Calculated properties

Calculations on the Σ33 (441)[1-10] symmetric tilt grain boundary in CsCl-type NiAl with DFT (r2SCAN) yield a shortest aluminum-aluminum distance of 2.57 angstrom, a minimum Al-Ni internuclear distance of 2.27 angstrom and a shortest nickel-nickel distance of 2.31 angstrom. Calculations on the Σ19 (331)[1-10] symmetric tilt grain boundary in CsCl-type IrAl with DFT (r2SCAN) yield a shortest aluminum-aluminum distance of 2.63 angstrom, a minimum Al-Ir internuclear distance of 2.40 angstrom and a shortest iridium-iridium distance of 2.70 angstrom. With DFT (r2SCAN), we obtain for the Σ33 (714)[11-2] symmetric tilt grain boundary in fcc Al a shortest aluminum-aluminum distance of 2.51 angstrom. With DFT (r2SCAN), we obtain for the Σ33 (225)[1-10] symmetric tilt grain boundary in CsCl-type RuAl (remark: a lower structure may exist) a shortest aluminum-aluminum distance of 2.58 angstrom, a minimum Al-Ru internuclear distance of 2.37 angstrom and a shortest ruthenium-ruthenium distance of 2.51 angstrom. Calculations on orthorhombic Pd<sub>2</sub>Al (Pnma) with rev-vdW-DF2 yield a closest Al–Al separation of 3.391 angstrom, a shortest aluminum-palladium distance of 2.556 angstrom and a closest Pd–Pd separation of 2.792 angstrom. With DFT (r2SCAN), we obtain for the Σ19 (331)[1-10] symmetric tilt grain boundary in CsCl-type RhAl a shortest aluminum-aluminum distance of 2.69 angstrom, a minimum Al-Rh internuclear distance of 2.35 angstrom and a shortest rhodium-rhodium distance of 2.75 angstrom. With DFT (r2SCAN), we obtain for Σ5 (310)[001] symmetric tilt grain boundary of Cu3Au-type Al<sub>3</sub>Sc with substitutional Al on Sc sites (0.95 at/nm² of solute) a shortest aluminum-aluminum distance of 2.84 angstrom, a minimum Al-Sc internuclear distance of 3.15 angstrom and an increase in normal expansion over the pure, solute-free grain boundary of -0.05 angstrom. Calculations on orthorhombic nickel trialuminide (Pnma) with rev-vdW-DF2 yield a closest Al–Al separation of 2.738 angstrom and a shortest aluminum-nickel distance of 2.442 angstrom. With DFT (r2SCAN), we obtain for the Σ5 (310)[001] symmetric tilt grain boundary in θ-CuAl2 (remark: may include another fault beside the boundary) a shortest aluminum-aluminum distance of 2.64 angstrom, a minimum Al-Cu internuclear distance of 2.38 angstrom and a shortest copper-copper distance of 2.35 angstrom.